Crystal  Space group  Theory  Result
La₄AuGa₁₂  Im3̄m  r2SCAN  principal EFG component V_zz at the La site 7.93 ×10²¹ V/m²; La-site field-gradient asymmetry parameter 0.00; size of the La NMR quadrupolar coupling C_Q 39.5 MHz; highest nuclear quadrupole resonance frequency of lanthanum 8.46 MHz; principal EFG component V_zz at the Au site 0.00 ×10²¹ V/m²
Na₂UTeO₇  Ama2  r2SCAN  hole effective mass along c 3.6 m_e; m_h* (∥ b) 20 m_e; hole eff. mass (a direction) 40 m_e
TiRuRhZn  F4̄3m  r2SCAN  ΔE_f -0.62 eV/atom
BaSr₂CdO₄  Cmcm  r2SCAN  ΔE_f -2.45 eV/atom
CmAsO₄  I4₁/a  r2SCAN  energy above the convex hull 0.0 meV per atom; cohesive energy per atom 5.49 eV/atom; mass density 8.51 g/cc; total magnetization 0.00 μB per formula unit; formation energy per atom including spin-orbit coupling -2.472 eV/atom
LiPt₇  Fm3̄m  r2SCAN  principal EFG component V_zz at the Li site 0.00 ×10²¹ V/m²
Nb6Mn5Fe  Immm  r2SCAN  cell volume per atom 14.2 Å³/atom
La₅Mg  P6̄2m  r2SCAN  plasma frequency 2.84 eV; rms Fermi velocity ⟨v_F²⟩^(1/2) 2.67 ×10⁵ m/s; ρ_0λ product 17.8 ×10⁻¹⁶ Ω m²; minimum plasma frequency 2.77 eV; plasma frequency along the direction where it is highest 2.98 eV; resistivity–mean free path product along the best axis 15.5 ×10⁻¹⁶ Ω m²
Na4Ni5O10  P-1  r2SCAN+U  spacing between the uppermost valence band and the next one of like spin 0.03 eV
Cs₂Ga₂As₂O  C2/m  r2SCAN + spin-orbit coupling  E_g (r2SCAN+SOC) 1.30 eV
Zr₃Au₂Zn  P4/mmm  r2SCAN  Fermi-level density of states 0.63 per eV per atom
Rb₂W₃O₉(TeO₃)  P31c  r2SCAN shifted to the HSE06 gap  ordinary-ray index of refraction at a wavelength of 589 nm 2.11; n (E ∥ c, λ = 589 nm) 2.08
Ag₄Ni₃Sb₂O₁₀  C2/m  r2SCAN+U  computed minimum direct band gap 1.12 eV; computed band gap with SOC 1.11 eV
Ba₄AuSe₃  Pm3̄m  r2SCAN+rVV10  plasma frequency 1.86 eV; rms Fermi velocity ⟨v_F²⟩^(1/2) 3.95 ×10⁵ m/s; ρ_0λ product 57.4 ×10⁻¹⁶ Ω m²; degree of spin polarization of the current 100 %
BaPtGa4  Pmma  r2SCAN  Ba 5d partial density of states at the Fermi level per eV per Ba atom 0.23; Pt 5d partial density of states at the Fermi level per eV per Pt atom 0.17; Ga 4s partial density of states at the Fermi level per eV per Ga atom 0.074; Ga 4p partial density of states at the Fermi level per eV per Ga atom 0.21
Zr₃RhCu₂  Cmmm  r2SCAN  cell volume per atom 17.4 Å³/atom
Y6As2TeSe3  C2/m  r2SCAN+rVV10  ρλ figure of merit along the worst transport axis 32.6 ×10⁻¹⁶ Ω m²
Ta₂FeGa₃  P6₃/mmc  r2SCAN  gallium 4p occupation number per atom 2.4; Ga 4p-band center vs. E_F (occupied states) -4.59 eV
LaNiIr  C2/m  r2SCAN  ΔE_f -0.49 eV/atom
CaZn₅  P6/mmm  r2SCAN  B_0 73 GPa
Pt₅Ga₂Al  Pbam  r2SCAN  mean atoms-in-molecules (AIM) basin volume for Pt 18.6 Å^3; mean atoms-in-molecules (AIM) basin volume for Ga 10.4 Å^3; mean atoms-in-molecules (AIM) basin volume for Al 4.6 Å^3
TaNiP2  Pnma  r2SCAN  avg. Im ε_inter for λ from 800 to 2500 nm 35
Na₃Th₂PuN₆  C2/m  r2SCAN  Bader partial charge averaged over Na sites 0.84 e; Bader partial charge averaged over Th sites 2.37 e; Bader partial charge averaged over Pu sites 2.20 e; Bader partial charge averaged over N sites -1.58 e
Zr₄Co₂In₄Sn  P2/m  r2SCAN  principal EFG component V_zz at the Co site -5.63 ×10²¹ V/m²; Co-site field-gradient asymmetry parameter 1; size of the Co NMR quadrupolar coupling C_Q 57.1 MHz; highest nuclear quadrupole resonance frequency of cobalt 10.9 MHz; principal EFG component V_zz at the Sn site -19.3 ×10²¹ V/m²; Sn-site field-gradient asymmetry parameter 0.52